First-principles data

We ran r²SCAN on V17S32 (space group P-1) and found that its E_f is -1.07 eV per atom.
When DyAl3C3 (space group Pnma) is calculated with r2SCAN+rVV10, the E_f is -0.46 eV per atom.
We ran r²SCAN on Ga2Nb3O8 (space group P63mc) and found that its E_f is -2.39 eV per atom.
We ran r2SCAN+rVV10 on IrAsSe (space group Pca21) and found that its E_f is -0.63 eV per atom.
When V3O7 (trivanadium heptaoxide) (space group I4/mmm) is calculated with r²SCAN, the E_f is -2.53 eV per atom. As measured, V3O7 (C2/c) has a formation enthalpy of -2327.9 kJ/mol (298 K).
We ran r²SCAN on ThTc4Ge2 (space group Pnnm) and found that its E_f is -0.41 eV per atom.
We ran r2SCAN+rVV10 on Ge(SeO4)2 (space group P-3) and found that its E_f is -0.88 eV per atom.
We ran r2SCAN+rVV10 on ordered Cs0.5Rb0.5Sn0.5Ge0.5I2Br (space group P21) and found that its E_f is -1.06 eV per atom.
When antifluorite sodium monoxide is calculated with r²SCAN, the E_f is -1.36 eV per atom. As measured, it has a formation enthalpy of -99 kcal/mol (298 K).
When Hf3C (space group R-3m) is calculated with r²SCAN, the E_f is -0.51 eV per atom.
We ran r²SCAN on Li2CaHgAl6Si6O24 (space group P-3) and found that its E_f is -2.96 eV per atom.
We ran r²SCAN on Ba4Sr5B6N12 (space group P-43m) and found that its E_f is -1.24 eV per atom.
When KRh4In5 (space group P4/nmm) is calculated with r2SCAN+rVV10, the E_f is -0.40 eV per atom.
When Pt5Hg3 (space group P4/mmm) is calculated with r²SCAN, the E_f is 0.03 eV per atom.
When Cu2HgSnTe4 (space group Pnma) (no spin) is calculated with r2SCAN+rVV10, the E_f is -0.13 eV per atom.
When Nb15MoCo16Ge12Si4 (space group I-43m) is calculated with r²SCAN, the E_f is -0.50 eV per atom.